Computed values

NbVN2 (Imm2), (100) surface, 5.7 Å film | DFT-r2SCAN (remark: doubtful) | CBM depth below vacuum 4.0 eV
CdHgZn2Se4 (P1), neutral Cd-on-Hg antisite, 32-atom cell | DFT-r2SCAN | calculated max. energy gap near EF 0.831 eV | calculated gap between the highest occupied and lowest unoccupied levels 0.831 eV